compound	space group	system	theory	remark	result
johannsenite (CaMnSi2O6)	-	-	r²SCAN+U	-	maximum local moment m_max 4.22 μB; volume magnetization μ0M 0.00 T; E(lowest non-FM order) − E(FM) -9 meV per magnetic atom
Co5 Ga1 Y5	Cmcm	-	r2SCAN	-	maximum local moment m_max 1.45 μB; volume magnetization μ0M 0.00 T; abs((N_↑ − N_↓)/(N_↑ + N_↓)) at EF 0.00 %; E(lowest non-FM order) − E(FM) -7 meV per magnetic atom
B1 Fe2 Ni1	Pnma	j: 0.4, double counting: fixed, bands: pbesol, kelvin: 600	PBEsol+DMFT at 600 K with J = 0.4 eV and a fixed double counting	-	relative DMFT spectral weight of the magnetic ions at the poorer gap edge (taken as 0 for no gap or a gap set by a wide band) 0.00 %
As1 Fe1 Ta1	Pnma	-	r²SCAN+DMFT at 600 K with a fixed double counting, paramagnetic	-	DMFT gap in the paramagnetic phase 0.0 eV; m*/m_band (DMFT) 1.28; Sommerfeld coefficient γ per formula unit from DMFT 2.6 mJ/(mol K²); DMFT local moment μ_loc (instantaneous) 1.705 μB; long-lived local magnetic moment (DMFT) 0.16 μB
La1 Ni1	Cmcm	treated as non-magnetic	r2SCAN	-	ρ 7.22 g/cm^3; E_coh 4.56 eV/atom; D(EF) 0.787 per eV per atom
B6 Ca7 Hf1 O18	R-3	-	r2SCAN	-	mean atomic volume 12.3 Å³/atom
F1 Na1 O4 P1 Y1	C2/m	-	r2SCAN	-	K0 114 GPa
Al1 F6 Gd1	Fm-3m	-	r2SCAN	the magnetic order is undecided	maximum local moment m_max 6.85 μB; volume magnetization μ0M 0.63 T; E(lowest non-FM order) − E(FM) 0.0 meV per magnetic atom